Simulation summary

AlSc3O6 [Cmc21], Cl_O center (site 2 of 4), 1/24 substitution by AM05 => calculated largest spacing between adjacent energy levels near the Fermi level 3.935 eV, calculated ε(lowest unoccupied) − ε(highest occupied) 0.066 eV
ordered HfS0.5Se1.5, sheet by HISS => calculated largest spacing between adjacent energy levels near the Fermi level 1.783 eV, calculated ε(lowest unoccupied) − ε(highest occupied) 1.783 eV
ordered GaP0.75Sb0.25 [P3m1] by hybrid DFT (HSE06) => calculated largest spacing between adjacent energy levels near the Fermi level 0.211 eV, calculated ε(lowest unoccupied) − ε(highest occupied) 0.211 eV
ordered Cd0.2Hg0.4Zn0.4S [R3m] by MS-PBEl => calculated largest spacing between adjacent energy levels near the Fermi level 0.579 eV, calculated ε(lowest unoccupied) − ε(highest occupied) 0.579 eV